At the DFT-r2SCAN level, a neutral Cd-site vacancy in orthorhombic TiCd2O4 (Pbam) (in the cadmium-rich limit) shows a formation energy E_f of 4.58 eV. At the r²SCAN+rVV10 level, the (102) surface of kesterite-type CZTS (remark: may be polar) shows a γ_surf of 0.73 J/m^2. According to DFT-PBEsol, rhombohedral ZrHf12N7 (R-3) has a bulk modulus K of 188 GPa. At the HSEsol level, tetragonal ordered Mg0.125Zn0.875SnAs2 (I-4) shows a V/N of 25.0 Å^3/atom. At the r²SCAN+rVV10 level, rhombohedral Pd4La3 (R-3) shows a formation energy of -0.84 eV per atom. According to G₀W₀@r²SCAN (with r²SCAN's spin-orbit coupling added), tetragonal ordered ZnTe0.5Se0.5 (P-4m2) has a calculated lowest direct energy gap at the G0W0 level including spin–orbit interaction of 2.06 eV and a calculated direct QP gap minus fundamental QP gap (G_0W_0, SOC included) of 0.00 eV. According to DFT-r2SCAN, tetragonal InPt2La2 (P4/mbm) has a magnetic moment of 0.00 μB/atom. According to r²SCAN+rVV10, monoclinic AuKI3 (P21/c) has a bulk modulus K of 14 GPa. At the DFT-r2SCAN level, orthorhombic ZnBaGeS4 (I222) shows a formation energy of -1.23 eV per atom. At the r²SCANh level, CuAu-ordered GaAlAs2 (P-4m2) shows a formation energy of -0.56 eV per atom. According to DFT-r2SCAN, trigonal AlFeMn (P-3m1) (spin-restricted) has a formation energy of 0.17 eV per atom. According to DFT-r2SCAN, cubic PdCo24Fe7 (Pm-3m) has a V/N of 11.2 Å^3/atom.